Simulation summary

Calculations on an isolated system of one neutral bromine atom and one neutral tellurium atom (lowest-energy state found, with respect to the isolated atoms) with scalar-relativistic Hartree-Fock (remark: not checked against measurements) yield an interaction energy at a separation of 1.3 Å of 69.08 eV, an interaction energy at a separation of 1.4 Å of 46.86 eV, an interaction energy at a separation of 1.5 Å of 31.32 eV, an interaction energy at a separation of 1.6 Å of 20.48 eV, an interaction energy at a separation of 1.8 Å of 7.860 eV and an interaction energy at a separation of 2 Å of 2.124 eV.